Simulation summary

A sheet of GeSb2SeTe3 (+2% biaxial strain in its plane) was studied in PBE+D2, where its calculated Eg (direct) equals 0.697 eV.
ZnPbS2 (R3m) was studied in HSE06@PBE, where its calculated Eg (direct) equals 2.238 eV.